DFT results

We ran r2SCAN meta-GGA on AgGaGeS$_4$ in I$\bar{4}$ (temperature: 600 K) and found that its median mean free path of heat carriers is 21 nm, its κ-weighted median phonon speed is 2.0 km s⁻¹ and its median τ$_{ph}$ (heat carriers) is 8.9 ps. We ran r2SCAN+rVV10 on CsDyCdSe$_3$ in Cmcm (temperature: 300 K) and found that its median mean free path of heat carriers is 13 nm, its κ-weighted median phonon speed is 1.4 km s⁻¹ and its median τ$_{ph}$ (heat carriers) is 9.8 ps. We ran r2SCAN meta-GGA on Na$_3$Ca$_2$BiO$_6$ in Fddd (temperature: 300 K) and found that its median mean free path of heat carriers is 44 nm, its κ-weighted median phonon speed is 3.2 km s⁻¹ and its median τ$_{ph}$ (heat carriers) is 13 ps. When AgCu$_2$TaSe$_4$ in P$\bar{4}$2m (temperature: 300 K) is calculated with r2SCAN+rVV10, the median mean free path of heat carriers is 100 nm, the κ-weighted median phonon speed is 1.6 km s⁻¹ and the median τ$_{ph}$ (heat carriers) is 57 ps. When Ga$_4$CO$_4$ in Cmc2$_1$ (temperature: 600 K) is calculated with r2SCAN meta-GGA, the median mean free path of heat carriers is 81 nm, the κ-weighted median phonon speed is 3.1 km s⁻¹ and the median τ$_{ph}$ (heat carriers) is 20 ps. We ran r2SCAN meta-GGA on Mn$_2$FeGe$_5$ in P$\bar{4}$n2 (temperature: 300 K) and found that its median mean free path of heat carriers is 15 nm, its κ-weighted median phonon speed is 2.5 km s⁻¹ and its median τ$_{ph}$ (heat carriers) is 5.4 ps. We ran r2SCAN meta-GGA on GaAl$_2$As$_3$ in Cc (temperature: 300 K) and found that its median mean free path of heat carriers is 420 nm, its κ-weighted median phonon speed is 3.0 km s⁻¹ and its median τ$_{ph}$ (heat carriers) is 120 ps. We ran r2SCAN meta-GGA on Y5ScN6 in C2/m (at 300 K) and found that its median mean free path of heat carriers is 34 nm, its κ-weighted median phonon speed is 4.0 km s⁻¹ and its median τ$_{ph}$ (heat carriers) is 6.9 ps. When MgMn5Se6 in C2/m (at 300 K) is calculated with r2SCAN meta-GGA, the median mean free path of heat carriers is 25 nm, the κ-weighted median phonon speed is 2.5 km s⁻¹ and the median τ$_{ph}$ (heat carriers) is 8.9 ps. When CaMn$_2$F$_6$ in P4$_2$/mnm (temperature: 300 K) is calculated with r2SCAN+U, the median mean free path of heat carriers is 7.5 nm, the κ-weighted median phonon speed is 2.7 km s⁻¹ and the median τ$_{ph}$ (heat carriers) is 2.6 ps. We ran r2SCAN+rVV10 on SrMg$_2$As$_2$ in P$\bar{3}$m1 (temperature: 300 K) and found that its median mean free path of heat carriers is 40 nm, its κ-weighted median phonon speed is 2.6 km s⁻¹ and its median τ$_{ph}$ (heat carriers) is 16 ps. We ran r2SCAN meta-GGA on Zn$_3$Ti$_2$O$_7$ in Cmc2$_1$ (temperature: 300 K) and found that its median mean free path of heat carriers is 17 nm, its κ-weighted median phonon speed is 3.1 km s⁻¹ and its median τ$_{ph}$ (heat carriers) is 6.2 ps. When trigonal Mn$_3$B$_7$O$_{13}$F boracite (temperature: 300 K) is calculated with r2SCAN+U, the median mean free path of heat carriers is 120 nm, the κ-weighted median phonon speed is 4.3 km s⁻¹ and the median τ$_{ph}$ (heat carriers) is 19 ps. When YWN$_3$ in Cmcm (temperature: 600 K) is calculated with r2SCAN meta-GGA, the median mean free path of heat carriers is 24 nm, the κ-weighted median phonon speed is 3.0 km s⁻¹ and the median τ$_{ph}$ (heat carriers) is 7.5 ps. When Cu$_2$HfTe$_3$ in C2/m (temperature: 600 K) is calculated with r2SCAN meta-GGA, the median mean free path of heat carriers is 25 nm, the κ-weighted median phonon speed is 1.7 km s⁻¹ and the median τ$_{ph}$ (heat carriers) is 14 ps. When SrCa2S3 in P-3m1 (at 300 K) is calculated with r2SCAN meta-GGA, the median mean free path of heat carriers is 26 nm, the κ-weighted median phonon speed is 2.8 km s⁻¹ and the median τ$_{ph}$ (heat carriers) is 9.6 ps. When MnGaNbO$_6$ in P4$_2$nm (temperature: 600 K) is calculated with r2SCAN+U, the median mean free path of heat carriers is 12 nm, the κ-weighted median phonon speed is 4.0 km s⁻¹ and the median τ$_{ph}$ (heat carriers) is 2.3 ps. When AgPtTeO$_6$ in C2/c (temperature: 600 K) is calculated with r2SCAN meta-GGA, the median mean free path of heat carriers is 17 nm, the κ-weighted median phonon speed is 2.4 km s⁻¹ and the median τ$_{ph}$ (heat carriers) is 7.0 ps. We ran r2SCAN meta-GGA on Hf$_7$TiO$_{16}$ in P1 (temperature: 600 K) and found that its median mean free path of heat carriers is 14 nm, its κ-weighted median phonon speed is 2.9 km s⁻¹ and its median τ$_{ph}$ (heat carriers) is 4.1 ps. We ran r2SCAN+rVV10 on Al$_4$(P$_2$S$_6$)$_3$ in C2 (temperature: 600 K) and found that its median mean free path of heat carriers is 37 nm, its κ-weighted median phonon speed is 3.6 km s⁻¹ and its median τ$_{ph}$ (heat carriers) is 8.8 ps. We ran r2SCAN+U on Co$_7$O$_2$(AsO$_6$)(AsO$_4$) in Imma (temperature: 300 K) and found that its median mean free path of heat carriers is 69 nm, its κ-weighted median phonon speed is 3.2 km s⁻¹ and its median τ$_{ph}$ (heat carriers) is 20 ps. We ran r2SCAN meta-GGA on chalcopyrite Ga$_2$AsP (temperature: 600 K) and found that its median mean free path of heat carriers is 200 nm, its κ-weighted median phonon speed is 2.9 km s⁻¹ and its median τ$_{ph}$ (heat carriers) is 54 ps. When beta-TiCu$_3$ (temperature: 300 K) is calculated with r2SCAN meta-GGA, the median mean free path of heat carriers is 13 nm, the κ-weighted median phonon speed is 2.6 km s⁻¹ and the median τ$_{ph}$ (heat carriers) is 4.5 ps. We ran r2SCAN+rVV10 on Cs2P2S6 in Immm (at 300 K) and found that its median mean free path of heat carriers is 8.9 nm, its κ-weighted median phonon speed is 1.7 km s⁻¹ and its median τ$_{ph}$ (heat carriers) is 4.7 ps.